crystal & system & method & remark & result \\
\hline
amorphous HfO2 with 6.7×10¹⁴ OH/cm² & reaction O-H* + ZrCp(NMe2)3 → O-Zr(C5H5)(NMe2)2* + HNMe2 (ZrCp(NMe2)3 = (cyclopentadienyl)tris(dimethylamido)zirconium) at a full inhibitor layer of aniline (bound by aniline + OH* → C6H6N* + H2O; 4.2 per nm²), 1.19 nm² periodic slab, gas held at 10 Pa & transition-state theory on rev-vdW-DF2//r²SCAN+rVV10 & not checked against measurements; a surface atom is drawn up, over an unknown barrier; from a constrained structure, not a true saddle; one patch of a glass that a learned potential made; with estimated vibrations & log₁₀ of the net reaction rate per surface site (s⁻¹) at 150 °C, side reactions ignored -23.2; log₁₀ of the net reaction rate per surface site (s⁻¹) at 250 °C, side reactions ignored -19.8; log₁₀ of the net reaction rate per surface site (s⁻¹) at 350 °C, side reactions ignored -17.5 \\
bare (100) face of TiN & bis(1-dimethylamino-2-propoxo)copper adsorbed, cell footprint 1.78 nm² & transition-state theory on r²SCAN+rVV10 & not checked against measurements; the adsorbed molecule has a nearly broken bond & Arrhenius activation energy for molecular desorption (250 °C) 4.31 eV; log10(A_des / s⁻¹) for molecular desorption at 250 °C 20.0; decadic logarithm of the molecular desorption rate constant in s⁻¹ at 150 °C -31.4; decadic logarithm of the molecular desorption rate constant in s⁻¹ at 250 °C -21.5; decadic logarithm of the molecular desorption rate constant in s⁻¹ at 350 °C -14.9; decadic logarithm of the molecular desorption rate constant in s⁻¹ at 450 °C -10.1 \\